B-Ta2O5 [C2/c], (001) slab, 5.4 Å film | LDA | ionization energy: 7.82 eV
rhombohedral GeBi2Te4 [R3m], two-dimensional crystal, 1 layer | vdW-DF-C09 (remark: doubtful) | ionization energy: 4.70 eV
trigonal cadmium mercury telluride CdHgTe2 [P3m1], (11-20) slab, 9.1 Å film | optB88-vdW | ionization energy: 5.26 eV
monoclinic nickel niobium oxide NiNbO4 [P2/c], (001) slab, 9.9 Å film | r2SCAN+rVV10 | ionization energy: 7.58 eV